Computed values

vdW-DF gives Cl at the Se position (site 1 of 3) in Zn5CdSe3Te3 [P3m1] (1 in 9) a calculated HOMO-LUMO gap of 0.000 eV.